Simulation summary

## LaYO4 [P1]
r2SCAN results
longest distance from Y to its first shell of neighbours: 2.480 Å

## monoclinic yttrium pentaphosphide (YP5) [P2_1/m], under uniaxial strain of +0.8% in the [010] direction
HSE06 results
longest distance from Y to its first shell of neighbours: 3.031 Å
mean transverse strain: -0.189 %

## orthorhombic Y2La2O4TeSe [Amm2], -1% isotropic strain within the (001) plane
r2SCAN results
longest distance from Y to its first shell of neighbours: 2.236 Å
strain normal to the (001) plane: 0.626 %